First-principles data

* a-InZnO (In:Zn = 1:1), O atom (bonded to 2 In and 2 Zn; 3.16 Å from the defect) at an O vacancy (charge +2; the missing O was bonded to 4 In; nearest metals In at 1.7 Å, In at 2.5 Å, In at 2.7 Å, In at 2.7 Å and Zn at 3.5 Å): r2SCAN (remark: not checked against measurements; a learned potential made the glass; the structure isn't a minimum in HSE06; without the cell's charged background, about 0.2 eV higher per unit of positive charge; with the core hole its sign may differ) O 1s binding energy shift in the initial-state approximation, relative to the O mean in the pristine film 0.61 eV, initial-state contribution to the O 1s binding energy shift, referenced to the same atom with no defect present 0.23 eV
* Al8SbAs7 (space group F-43m), Bi on Al's site, an ordered alloy, on the 16e site with 4 As neighbours at a mean 2.48 Å: HSE06 (remark: spin-orbit coupling matters here, and is left out; a charge may not be stable) transition level ε(2+/+) measured from the VBM 0.19 eV, transition level ε(2+/+) measured down from the CBM 1.48 eV
* 3C-silicon carbide, O(C)–C(Si) center, 3C polytype, charge +1, spin 1/2, about C3v symmetry, nucleus: Si with 4 C at 1.87 to 1.92 Å, 2.67 Å from the atom with the most spin, mean of 3 alike: PBEsol on HSE06 geometries local spin population from Voronoi analysis 0.023 electrons
* 6-atom Cu cluster on CH₃-terminated Si(111), with one CH₃ per top-layer Si atom, lowest-energy structure found, unreacted with the surface: r2SCAN+rVV10 (remark: this method missed its lab check; includes a change of depth between the clusters; rests on an intact structure that is metastable against reacting with the surface) ΔE of fission into supported clusters of size 3 and 3 -0.63 eV
* one argon atom introduced into the amorphous Ti₃₇Al₂₇C₃₆ structure, in one cell, at the highest saddle of the easiest endless path, with nearby atoms Al 2.55, Al 2.60, Al 2.65, Al 2.85, Al 3.07, Al 3.11, Al 3.22, Ti 3.45, Ti 3.56 Å away, without zero-point energy: PBEsol on rescaled r2SCAN geometries (remark: not checked against measurements; a site's energy may be too low, if the glass itself settled; a most stable site has a host atom moved to another place, and a lower one may have been missed; for H in metallic glasses such barriers are mostly above the measured ones; a learned potential made the glass) activation energy of the diffusion coefficient 2.70 eV
* Ru(acac)3* → Ru(acac)2* + acac* on H-precovered Ru(101̄5) (8.9 H/nm²), 1.69 nm² cell, acac: acetylacetonate: rev-vdW-DF2 (remark: this method missed its lab check on clean surfaces' barriers) forward activation barrier from the adsorbed reactant 0.30 eV, TS energy vs. gas-phase reactant -3.42 eV, transition-state destabilisation relative to the clean surface, both energies referenced to the gas (positive = less stable) 1.54 eV
* amorphous In-Ga oxide (In:Ga = 1:2), O atom (bonded to 2 In and 1 Ga at 1.82 to 2.17 Å), defect-free, quenched sample 6: r2SCAN (remark: such values missed their lab check; a learned potential made the glass; the sign means little, as η is near 1) electric quadrupole coupling constant C_Q of the O-17 nucleus 4.91 MHz, EFG tensor asymmetry 0.96
* ZrC (zirconium monocarbide) (space group Fm3̄m), tensile axis ∥ [110], all other σij = 0: RPBE (remark: not checked against measurements; in r2SCAN an instability sets in before the peak) ε_eng at peak tensile stress 30 %
* CaF₂ (calcium fluoride) (space group Fm3̄m), Hᵢ, total magnetic moment 0 μB for q = +1 and 1 μB for q = 0: r2SCAN (remark: one charge is never the lowest (negative U); one vibration describes it poorly; such barriers missed their lab check, and real ones can be far lower) classical activation energy for hole capture at charge 0, from the CC diagram 0.05 eV
* oxygen vacancy in amorphous In–Sn–Zn–O (In:Sn:Zn = 1:1:1), averaged over sites: HSE06 + transition-state theory with r2SCAN prefactors (remark: a learned potential made the glass; not checked against measurements) common logarithm of the vacancy jump frequency in s⁻¹ over the lowest barrier, charge state +2, at 100 °C 5.0, common logarithm of the vacancy jump frequency in s⁻¹ over the lowest barrier, charge state +2, at 250 °C 7.3, common logarithm of the vacancy jump frequency in s⁻¹ over the lowest barrier, charge state +2, at 400 °C 8.5
* F-covered amorphous SiO₂ (4.1 F atoms/nm²), etch step (*O)3SiF + Cl(g) → (*O)2SiClF + *O• (Cl• breaking the Si-O back bond, from the Si side), site with one Si atom initially bonded to one F (1.56 Å) and three O (1.61, 1.62, 1.63 Å), 1.45 nm² surface cell: HSE06-D3(BJ)//r2SCAN+rVV10 (remark: this method missed its lab check on barriers; one patch of a glass that a learned potential made; one site of one small amorphous model; semilocal DFT tends to lower or remove radicals' barriers; the surface is metastable, as it has a lower form) activation energy Ea, referenced to the adsorbed state 1.22 eV, Ea,rev (from an intermediate) 0.47 eV, overall barrier height, max(Ej − Ei) for state j after state i 1.45 eV
* amorphous In-Ga-Zn-O (In:Ga:Zn = 5:1:3), O atom (bonded to 1 In, 1 Ga and 2 Zn; 3.21 Å from the defect) at an O vacancy (charge 0; the missing O was bonded to 2 In and 2 Zn; nearest metals Zn at 1.6 Å, Zn at 1.7 Å, In at 2.0 Å, In at 2.3 Å and Ga at 3.3 Å): r2SCAN (remark: not checked against measurements; a learned potential made the glass; the structure isn't a minimum in HSE06; with the core hole its sign may differ) O 1s binding energy shift in the initial-state approximation, relative to the O mean in the pristine film 0.73 eV, initial-state contribution to the O 1s binding energy shift, referenced to the same atom with no defect present 0.11 eV